r2SCAN+rVV10 run on a free-standing (010) film of 4 cation layers cut from polar orthorhombic (Pca21) ZrO2, polar axis c, with 2 × (O replaced by 2 F) on each face per 27 Å² cell (remark: the same calculation in HSE06 missed its lab check; it may have no barrier to the lower form; only metastable; the k-mesh can miss a band edge) finished: ionisation energy (from the bulk band edge, face with the higher vacuum level) = 9.74 eV, ionisation energy (from the bulk band edge, face with the lower vacuum level) = 7.98 eV
one-shot HSE06 on r2SCAN+rVV10 orbitals and geometries run on isolated slab with 5 metal-atom layers built from bulk P21/c HfO2 in the (111) orientation, with 4 × (O replaced by NH) on each face per 49 Å² cell (remark: not checked against measurements; sensitive to the arrangement of H; the k-mesh can miss a band edge) finished: ionisation energy (mean of both faces) = 5.70 eV, electron affinity (mean of both faces) = 0.89 eV, theoretical band gap (counting any surface states) = 4.8 eV
r2SCAN+rVV10 run on a free-standing (011) film of 8 cation layers cut from polar orthorhombic (Pca21) Hf0.5Zr0.5O2, polar axis c, Hf and Zr in alternate planes, with 1 HCl taken up on each face per 37 Å² cell (remark: not checked against measurements; it may have no barrier to the lower form; sensitive to the arrangement of H; only metastable; the k-mesh can miss a band edge) finished: ionisation energy (polarization's positive face) = 5.63 eV, ionisation energy (polarization's negative face) = 8.24 eV, electron affinity (polarization's positive face) = 2.73 eV, electron affinity (polarization's negative face) = 5.34 eV, theoretical band gap (counting any surface states) = 2.9 eV